DFT results

1. Re (P6_3/mmc), Ga dissolved: RPBE on r2SCAN geometries (remark: the same calculation in r2SCAN missed its lab check on differences between solutes) activation energy for vacancy-mediated diffusion at equilibrium, referenced to the most stable site 4.56 eV
2. W (Pm-3n), Pt dissolved: PBEsol on r2SCAN geometries (remark: the same calculation in r2SCAN missed its lab check on differences between solutes) activation energy for vacancy-mediated diffusion at equilibrium, referenced to the most stable site 6.88 eV
3. Ti (P6_3/mmc), Li dissolved: optB86b-vdW on r2SCAN geometries (remark: the same calculation in r2SCAN missed its lab check on differences between solutes; this route is in doubt) activation energy for vacancy-mediated diffusion at equilibrium, referenced to the most stable site 2.58 eV